{"formula": "BeO", "sg": "Pm-3n", "experiment": "BeO (P63mc): transverse speed of sound = 7.3 km/s, Debye temperature = 1173 K; BeO (wurtzite, P63mc): longitudinal speed of sound = 12.391 km/s (298 K, Hill average of single-crystal elastic constants, ultrasonic pulse)", "xc": "PET-OMAD-S (machine-learned potential)", "speed of sound (longitudinal, polycrystalline) [km s⁻¹]": 10.81, "v_t (polycrystal) [km s⁻¹]": 6.003, "Debye temperature (elastic) [K]": 979.6}
{"formula": "LiTiRhGe", "sg": "F-43m", "xc": "PET-OMAD-S (machine-learned potential)", "speed of sound (longitudinal, polycrystalline) [km s⁻¹]": 5.669, "v_t (polycrystal) [km s⁻¹]": 2.971, "Debye temperature (elastic) [K]": 416.2}
{"formula": "Li2Al2TeSe3", "sg": "C2", "xc": "PBEsol", "speed of sound (longitudinal, polycrystalline) [km s⁻¹]": 3.951, "v_t (polycrystal) [km s⁻¹]": 2.073, "Debye temperature (elastic) [K]": 238.0}
{"formula": "TiNbTaC3", "sg": "Imm2", "xc": "PBEsol", "speed of sound (longitudinal, polycrystalline) [km s⁻¹]": 8.053, "v_t (polycrystal) [km s⁻¹]": 4.854, "Debye temperature (elastic) [K]": 726.5}
{"formula": "Cs2InGaSe4", "sg": "C2", "xc": "PBEsol", "speed of sound (longitudinal, polycrystalline) [km s⁻¹]": 2.136, "v_t (polycrystal) [km s⁻¹]": 1.159, "Debye temperature (elastic) [K]": 117.8}
{"formula": "HfSi (hafnium monosilicide)", "sg": "Fm-3m", "xc": "r²SCAN", "speed of sound (longitudinal, polycrystalline) [km s⁻¹]": 4.640, "v_t (polycrystal) [km s⁻¹]": 2.403, "Debye temperature (elastic) [K]": 299.9}
{"formula": "Pt7Ag", "sg": "Fm-3m", "xc": "N12", "speed of sound (longitudinal, polycrystalline) [km s⁻¹]": 4.113, "v_t (polycrystal) [km s⁻¹]": 1.911, "Debye temperature (elastic) [K]": 258.2}
{"formula": "WMnRuAl", "sg": "F-43m", "xc": "MACE-MPA-0 (machine-learned potential)", "speed of sound (longitudinal, polycrystalline) [km s⁻¹]": 5.801, "v_t (polycrystal) [km s⁻¹]": 2.919, "Debye temperature (elastic) [K]": 407.4}
{"formula": "Ba2MgCd3Sb4", "sg": "C222", "xc": "PBEsol", "speed of sound (longitudinal, polycrystalline) [km s⁻¹]": 3.094, "v_t (polycrystal) [km s⁻¹]": 1.571, "Debye temperature (elastic) [K]": 169.5}
{"formula": "Y6Si3TeS2", "sg": "C2/m", "xc": "PBEsol", "speed of sound (longitudinal, polycrystalline) [km s⁻¹]": 5.408, "v_t (polycrystal) [km s⁻¹]": 3.087, "Debye temperature (elastic) [K]": 356.9}
{"formula": "Cd4Zn2Se2Te3S", "sg": "P1", "xc": "PBEsol", "speed of sound (longitudinal, polycrystalline) [km s⁻¹]": 3.618, "v_t (polycrystal) [km s⁻¹]": 1.766, "Debye temperature (elastic) [K]": 194.2}
{"formula": "ScFe4Au", "sg": "F-43m", "xc": "MACE-MPA-0 (machine-learned potential)", "speed of sound (longitudinal, polycrystalline) [km s⁻¹]": 5.177, "v_t (polycrystal) [km s⁻¹]": 2.814, "Debye temperature (elastic) [K]": 387.6}
{"formula": "In4BAs2PSb2", "sg": "Cm", "xc": "PET-MAD-S 1.6+D3(BJ) (machine-learned potential)", "speed of sound (longitudinal, polycrystalline) [km s⁻¹]": 4.253, "v_t (polycrystal) [km s⁻¹]": 2.332, "Debye temperature (elastic) [K]": 260.7}
{"formula": "Ga3BP3Sb", "sg": "Amm2", "xc": "PBEsol", "speed of sound (longitudinal, polycrystalline) [km s⁻¹]": 5.919, "v_t (polycrystal) [km s⁻¹]": 3.498, "Debye temperature (elastic) [K]": 428.5}
{"formula": "BaZnGa", "sg": "C2/m", "xc": "PBEsol", "speed of sound (longitudinal, polycrystalline) [km s⁻¹]": 3.058, "v_t (polycrystal) [km s⁻¹]": 1.688, "Debye temperature (elastic) [K]": 193.1}
{"formula": "Lu3AlN", "sg": "Pm-3m", "xc": "PET-OMAD-S (machine-learned potential)", "speed of sound (longitudinal, polycrystalline) [km s⁻¹]": 4.353, "v_t (polycrystal) [km s⁻¹]": 2.619, "Debye temperature (elastic) [K]": 321.1}
{"formula": "In4Ga2As3PSb2", "sg": "P1", "xc": "PBEsol", "speed of sound (longitudinal, polycrystalline) [km s⁻¹]": 4.120, "v_t (polycrystal) [km s⁻¹]": 2.272, "Debye temperature (elastic) [K]": 249.2}
{"formula": "In5Ga3Sb8", "sg": "I-4m2", "xc": "PBEsol", "speed of sound (longitudinal, polycrystalline) [km s⁻¹]": 3.636, "v_t (polycrystal) [km s⁻¹]": 1.977, "Debye temperature (elastic) [K]": 206.1}
{"formula": "CsLiCdTeSe", "sg": "C222_1", "xc": "PBEsol", "speed of sound (longitudinal, polycrystalline) [km s⁻¹]": 2.678, "v_t (polycrystal) [km s⁻¹]": 1.474, "Debye temperature (elastic) [K]": 156.9}
{"formula": "Ti3Ta6Mo2W", "sg": "Immm", "xc": "PBEsol", "speed of sound (longitudinal, polycrystalline) [km s⁻¹]": 4.684, "v_t (polycrystal) [km s⁻¹]": 2.351, "Debye temperature (elastic) [K]": 306.9}
{"formula": "Mg3CdTe2S2", "sg": "Cmm2", "xc": "PBEsol", "speed of sound (longitudinal, polycrystalline) [km s⁻¹]": 4.152, "v_t (polycrystal) [km s⁻¹]": 1.950, "Debye temperature (elastic) [K]": 215.5}
{"formula": "Ca2Mn2Rh2As3P", "sg": "C2", "xc": "PBEsol", "remark": "doubtful: it relaxed to a cell whose proportions differ from the given one's by over 8%", "speed of sound (longitudinal, polycrystalline) [km s⁻¹]": 5.326, "v_t (polycrystal) [km s⁻¹]": 3.073, "Debye temperature (elastic) [K]": 398.9}
{"formula": "Na3PTe4", "sg": "I-43m", "xc": "PBEsol", "speed of sound (longitudinal, polycrystalline) [km s⁻¹]": 2.514, "v_t (polycrystal) [km s⁻¹]": 1.207, "Debye temperature (elastic) [K]": 131.4}
{"formula": "Rb2YScSeS3", "sg": "Pm", "xc": "PBEsol", "speed of sound (longitudinal, polycrystalline) [km s⁻¹]": 4.687, "v_t (polycrystal) [km s⁻¹]": 2.729, "Debye temperature (elastic) [K]": 305.2}